Calculated properties

With r2SCAN with half a core hole, we obtain for an O atom (neighbours In at 2.01 Å (which has 6 O), Ga at 2.02 Å (5 O), In at 2.26 Å (7 O), In at 2.29 Å (6 O)) in amorphous indium gallium oxide with an atomic In:Ga ratio of 1:1 (no defects, quench #8, broadening = 1 eV, energy calibrated to expt. ZnO peak) (remark: such values missed their lab check; a learned potential made the glass) an O K-edge onset energy (σ = 0.25 Mb) of 531.60 eV, a center of gravity of the O K-edge absorption from 528 to 548 eV of 538.85 eV, an E_peak (O K-edge XAS, peak 1 of 4) of 533.3 eV, an O K-edge XAS peak position (peak 2 of 4) of 535.9 eV, an O K-edge XANES peak position (peak 3 of 4) of 539.1 eV and a position of the 4th of 4 absorption peaks at the O K edge of 541.4 eV.
With rev-vdW-DF2, we obtain for Ir(hfac)(CO)2 adsorbed on Ir(211) precovered with 4.4 Al per nm² (1.82 nm² cell, hfac: hexafluoroacetylacetonate) (remark: this method missed its lab check on clean surfaces; it may split as it lands) an adsorption energy E_ads (negative = bound) of -5.51 eV.
With rev-vdW-DF2, we obtain for Al(C₂H₅)₃F on aluminum-terminated D0₂₃-structured ZrAl₃(110) (remark: this method missed its lab check) a formation energy relative to Al(s), CH₄(g), HF(g) and H₂(g) of 1.18 eV.
Calculations on the reaction Ni(EtCp)2* → Ni(cyclo[C(CHCH3)CHCHCHCH])(EtCp)* + H* on Al/Ni-terminated NiAl(110) precovered with 2.4 (EtCp) per nm² (supercell area of 1.64 nm²) with harmonic transition-state theory on optB88-vdW//rev-vdW-DF2 (remark: the same calculation in rev-vdW-DF2 missed its lab check on clean surfaces' barriers; the barrier may be too high, as the path starts above the reactants' lowest state; the layer rearranges into a higher form than its reference, and a lower one may exist; the search may have missed a lower arrangement of the layer; may be too fast, as any rise to the separated fragments isn't counted) yield a log10 of the forward rate constant in s⁻¹ at 200 °C of -5.3, a log10 of the forward rate constant in s⁻¹ at 300 °C of -2.2, a log10 of the forward rate constant in s⁻¹ at 400 °C of -0.1 and a log10 of the reactive sticking probability at 300 °C, assuming no blocking by the layer of -11.1.
Calculations on an added Si atom (bonded to 3 N at 1.85 to 1.93 Å; 0.6 Å into the GaN from the interface at the Ga face (0001) of GaN) at a Ga dangling bond (backed by three N) with Si in place of the Ga (charge 0; 0.6 Å into the GaN from the interface at the Ga face (0001) of GaN) in a stack of SiO₂/GaN structure with polar interfaces with HSE06 (remark: one small model of the interface) yield a net charge on Si from ground-state IAO population analysis of 0.73 e.
Calculations on an O atom (bonded to 2 In and 1 Ga; 2.96 Å from the defect) at an O vacancy (charge 0; the missing O was bonded to 2 In and 1 Zn; nearest metals In at 2.0 Å, Zn at 2.3 Å, In at 2.6 Å, Zn at 2.6 Å and In at 3.0 Å) in non-crystalline In–Ga–Zn oxide with [In]:[Ga]:[Zn] = 2:1:3 with r2SCAN (remark: such values missed their lab check; a learned potential made the glass; it may ionize in a larger cell; the sign means little, as η is near 1) yield a ¹⁷O quadrupole coupling constant (C_Q) of 4.96 MHz and a ηQ of 0.94.
With r2SCAN+rVV10, we obtain for the etch step *AsH2 + *AsH → *As + AsH3(g) (AsH3 forming from AsH2 and a neighbouring AsH; once the site has reacted with 3 HCl) on GaAs(110) (clean surface) (cell area 1.35 nm²) (remark: the initial surface may have a lower form; the product's form varies between like surfaces) a ΔZPE of reaction to the separated products of -0.06 eV.
Calculations on a Ga atom (bonded to 4 O; 2.65 Å from the defect) at an O vacancy with one H 2.2 Å away (charge -1; as H on metal; the missing O was bonded to 2 Ga and 1 Zn; the metals nearest to the vacant site are Ga at 1.2 Å, Zn at 1.9 Å, Ga at 2.4 Å, Ga at 2.7 Å and Zn at 3.1 Å) in amorphous gallium zinc oxide with an atomic Ga:Zn ratio of 2:1 with r2SCAN (remark: such values missed their lab check; a learned potential made the glass; metals trap two of the electrons) yield a C_Q(⁷¹Ga) of 19.0 MHz and a ηQ of 0.46.
Calculations on F at the O position complexed with the O vacancy in zircon-type ZrSiO₄ (charge 0, spin 1/2, about Cs symmetry, nucleus: O with 1 Si at 1.63 Å and 2 Zr at 2.14 to 2.29 Å, 5.11 Å from the atom with the most spin) with HSE06 (remark: this charge is never the stable one) yield a principal component of A(¹⁷O) with the smallest absolute value of -8.06 MHz, an intermediate-magnitude principal value of the ¹⁷O hyperfine tensor of -8.07 MHz, an oxygen-17 hyperfine interaction tensor eigenvalue farthest from zero of -11.2 MHz and a core contribution to the ¹⁷O Fermi contact term of 0.63 MHz.
Calculations on molybdenum interstitial in amorphous GeS₂ (0 charge state, average over supercells) with DD-PBE0 on r2SCAN geometries (remark: not checked against measurements; a learned potential made the glass; a saddle is unconfirmed; the guest binds to a flaw of the glass in some cells; a lower path may be missing) yield a migration barrier over 10 Å from the lowest-energy site of 2.78 eV.
Calculations on the reaction O-TiCl3* + H2O → O-TiCl2(OH)* + HCl (co-reactant's ligand exchange; following O-H* + TiCl4 → O-TiCl3* + HCl; the grafted Ti is bonded to one O and one OH of the surface) on a-HfO₂ surface with an areal OH density of 6.7 × 10¹⁴ cm⁻² (cell area 1.19 nm²) with transition-state theory on rev-vdW-DF2//r2SCAN+rVV10 (remark: r2SCAN+rVV10 missed its lab check on barriers; one patch of a glass that a learned potential made; the products lie above the transition state) yield a log10(r/s⁻¹) per free site from the gas at 1 Torr and 100 °C of 3.3, a log10(r/s⁻¹) per free site from the gas at 1 Torr and 200 °C of 3.0, a log10(r/s⁻¹) per free site from the gas at 1 Torr and 300 °C of 2.9, a log10(r/s⁻¹) per free site from the gas at 1 Torr and 400 °C of 2.8, a log10 of the first-order rate constant in s⁻¹ for barrier crossing from the adsorbed state at 100 °C of 6.5 and a log10 of the first-order rate constant in s⁻¹ for barrier crossing from the adsorbed state at 200 °C of 7.7.
With HISS, we obtain for V_Si near the Al₂O₃/Si(001) interface (4.6 Å into the Si from interface 1, upper (001) face of Si against Al₂O₃, site bonded to 4 Si, EF at the Si VBM, vs. Si) (remark: one site in one model; a nearby site is lower; a lower state of another sort isn't counted; not converged with the cell's size; not checked against measurements) an E_f (q = +1) of 3.69 eV.
Calculations on a Zn atom (bonded to 4 O at 1.91 to 2.12 Å) in non-crystalline In–Ga–Zn oxide with [In]:[Ga]:[Zn] = 1:3:2 (undefected host, quenched structure no. 6) with r2SCAN (remark: such values missed their lab check; a learned potential made the glass) yield a ⁶⁷Zn quadrupole coupling C_Q (eQV_zz/h) of 22.6 MHz and a ηQ of 0.77.
With HSE06 on r2SCAN geometries, we obtain for substitutional P on the C site at the C-core vacancy-type Frank partial in SiC (silicon carbide) in No. 186 (4H polytype, b = 1/4[0001], u = ⟨11-20⟩, stacking-fault plane (0001), lowest-energy core model found, linear defect density 1 per 12.3 Å) (remark: the same calculation in r2SCAN missed its lab check in Si) a dislocation binding energy for a Fermi level 0.74 eV above the valence band maximum, positive if attractive of 2.32 eV and a dislocation binding energy for a Fermi level 2.27 eV above the valence band maximum, positive if attractive of 2.32 eV.
Calculations on the band of the N-C stretch of CH3 bonded to N (one mode per cell) at the reacting site after the step NMe2* → NMe* + CH3* (earlier: NMe2 is adsorbed alone) on bare Ru(0001) (1.0 nm² cell) with r2SCAN+rVV10 (remark: not checked against measurements; the product may have lower forms) yield an integrated IR absorption intensity per cell, polarised along the surface normal of 7.4 km/mol.
With rev-vdW-DF2, we obtain for MoO₂Cl₂* on B-precovered Mo(321), 16.2 B nm⁻² (supercell area of 1.11 nm²) (remark: this method missed its lab check on clean surfaces; it may split as it lands; the search may have missed a lower arrangement of the layer) an adsorption energy E_ads (negative = bound) of -3.42 eV.
Calculations on Si₃H₈_ad → SiH₃SiHSiH₃_ad + H_ad on the (010) facet of ScSi terminated by both Sc and Si (axis lengths c < a < b) with rev-vdW-DF2 (remark: it probably has a faster way to split) yield a silicon-hydrogen distance in the activated complex (bond being broken) of 2.05 Å, a ν‡ (magnitude of the imaginary frequency, fixed slab) of 429 cm⁻¹, a Bader charge on the adsorbate in the transition state (net) of -1.26 e and a ZPE difference between transition state and initial state of -0.04 eV.
With PBE0-D3(BJ)/SMD//B3LYP-D4, we obtain for the aqueous cleavage of the Si-C bond of Si(OH)2-CH2 in the ring Si(OH)2CH2(SiH2CH2) (a cluster model of SiC or SiCO) by OH⁻ (3 further explicit waters, etchant at 1 mol/L, associative path) (remark: this method missed its lab check) a ΔG‡ at 25 °C (maximum rise in G from the reactants or any prior minimum) of 52.6 kJ mol⁻¹ and a log10 of the Eyring rate constant per bond (s⁻¹) at 25 °C and 1 M etchant of 3.6.
With ωB97M-V/SMD//B3LYP-D4, we obtain for acid hydrolysis of the Sn–O bond in the SnO₂ cluster model Sn(OH)₂F-OSn(OH)₃ by aqueous H₃O⁺ (3 extra explicit H2O, [etchant] = 1 M, hydrolysis pathway) (remark: this method missed its lab check; the metal has fewer neighbors than in many solids, so may react far more easily than its film; the metal may hold too few waters; ωB97M-V's barriers on metals are below measured ones; forms with a further bridge, which can be much lower, were left out) a ΔG‡ at 25 °C (maximum rise in G from the reactants or any prior minimum) of 50.5 kJ mol⁻¹ and a log10 of the Eyring rate constant per bond (s⁻¹) at 25 °C and 1 M etchant of 3.9.
Calculations on gaseous Mg(NMe2)2 (name: bis(dimethylamido)magnesium) with G0W0@ωB97X-D3(BJ)//ωB97X-D3(BJ) (remark: not checked against measurements) yield an electron binding energy of occupied level 2, numbered downward from the highest with degenerate levels taken together of 10.6 eV, an electron binding energy of occupied level 3, numbered downward from the highest with degenerate levels taken together of 11.2 eV, an electron binding energy of occupied level 4, numbered downward from the highest with degenerate levels taken together of 12.6 eV, an electron binding energy of occupied level 5, numbered downward from the highest with degenerate levels taken together of 13.4 eV, an electron binding energy of occupied level 6, numbered downward from the highest with degenerate levels taken together of 14.6 eV and an electron binding energy of occupied level 7, numbered downward from the highest with degenerate levels taken together of 15.0 eV.
With r2SCAN, we obtain for B at the Ga position complexed with Li at the Ga position in alpha-gallium nitride (overall spin moment 1 μB when the defect charge is -1, 0 μB when it is -2) (remark: this method missed its lab check) a double acceptor level (−/2−) above Ev of 0.88 eV and a double acceptor level (−/2−) below Ec of 1.48 eV.
Calculations on Ca at the Zr position complexed with F at the O position in m-zirconia (charge 0, spin 1/2, on the O site with 3 Zr at a mean 2.09 Å, about C1 symmetry, nucleus: Zr with 7 O at 2.04 to 2.35 Å, 2.06 Å from the atom with the most spin) with PBEsol on HSE06 geometries (remark: this charge is never the stable one) yield a CQ(⁹¹Zr) of 25.7 MHz and a N↑ − N↓ in the atom's Voronoi cell of -0.012 electrons.
Calculations on Mg at the Al position complexed with Si at the Al position in wurtzite aluminum nitride in No. 186 (charge +1, spin 1/2, about C1 symmetry, nucleus: Si with 4 N at 1.74 to 1.79 Å, part of the defect, 3.78 Å from the atom with the most spin) with PBEsol on HSE06 geometries yield a N↑ − N↓ in the atom's Voronoi cell of 0.000 electrons.
Calculations on an O atom (bonded to 1 Ga and 2 Zn at 1.87 to 2.01 Å) in amorphous In-Ga-Zn oxide (In:Ga:Zn = 1:3:6) (defect-free, quenched sample 5) with HSE06 on r2SCAN geometries (remark: such values missed their lab check; a learned potential made the glass) yield a ¹⁷O quadrupole coupling constant (C_Q) of -5.42 MHz.